Simulation summary

crystal & theory & remark & shortest bond from adsorbate Mo to surface Mo [Å] & shortest bond from adsorbate N to surface Mo [Å] & shortest bond from adsorbate Cl to surface Mo [Å] & Mo-C bond length within the adsorbate [Å] & longest C-C bond length within the adsorbate [Å] & Mo-N bond length within the adsorbate [Å] \\
\hline
Mo((CH3)3CN)Cl2 adsorbate on the Mo(110) slab & rev-vdW-DF2 & a bond is so stretched that an adsorbate may be little more than its pieces; some starts fell apart, so it may be short-lived & 2.36 & 2.19 & 2.53 & 2.65 & 1.54 & 2.09 \\